Computed values

polar o-phase (Pca21) ZrO2 (101) film with 8 layers of metal ions and vacuum on both sides, polar axis along c, NH substituted for O, 3 per face per 37 Å² cell, face polarity as cut by r2SCAN+rVV10 (remark: not checked against measurements; the film left that phase as it relaxed, and what it became depends on the search) → mean cation q_Bader (cation layer 7 from the +P face) 2.60 e, mean cation q_Bader (cation layer 8 from the +P face) 2.54 e
polar o-phase (Pca21) HfO2 (011) film with 8 layers of metal ions and vacuum on both sides, polar axis along c, 1×2 cell, OH⁻ added to the positive face and H⁺ to the negative face, 3 of each per 74 Å² cell by r2SCAN+rVV10 (remark: not checked against measurements; it may have no barrier to the lower form; only metastable) → mean cation q_Bader (cation layer 7 from the +P face) 2.66 e, mean cation q_Bader (cation layer 8 from the +P face) 2.60 e
polar o-phase (Pca21) Hf0.5Zr0.5O2 (001) film with 12 layers of metal ions and vacuum on both sides, polarization along c, alternating Hf and Zr planes, 1 F⁻ adsorbed on the positive surface and as many O replaced by F on the negative surface per 26 Å² cell by r2SCAN+rVV10 (remark: not checked against measurements) → mean cation q_Bader (cation layer 7 from the +P face) 2.67 e, mean cation q_Bader (cation layer 8 from the +P face) 2.67 e, mean cation q_Bader (cation layer 9 from the +P face) 2.67 e, mean cation q_Bader (cation layer 10 from the +P face) 2.67 e, mean cation q_Bader (cation layer 11 from the +P face) 2.67 e, mean cation q_Bader (cation layer 12 from the +P face) 2.64 e
unsupported (10-10) slab of corundum-type α-Al2O3 (space group R-3c) containing 13 cation layers, bare slab, Miller indices for a 4.8 × 4.8 × 13.0 Å cell by r2SCAN+rVV10 (remark: not checked against measurements) → avg. cation Bader charge, cation layer no. 7 from surface, avg. of both faces 2.52 e